Simulation summary

PBEsol at r2SCAN's lattice predicts that the Au-C pair (Au_Si–C_Si) in diamond cubic silicon (charge 0, Cs but nearly C3v symmetry, local vibrational mode: the 2nd highest of 2) has an ω_harm (64-site cell, 1 k-point) of 632 cm-1. rev-vdW-DF2 predicts that the band of the Hf-O stretch of OH bonded to Hf (the higher in wavenumber of 2 such; one mode per cell) at the reacting site after the step Hf-O-H* + SiCl4 → Hf-O-SiCl3* + HCl (earlier: HfCl4 binds at O-H and loses Cl as HCl, then H2O replaces the grafted group's Cl with OH, releasing HCl (three times)) on α-cristobalite SiO2(101) with a single-silanol density of 4.9 nm⁻² (computational cell 1.6 nm² in area) (remark: such values missed their lab check in r2SCAN+rVV10; the product may have lower forms) has a wave number (harmonic) of 620 cm-1.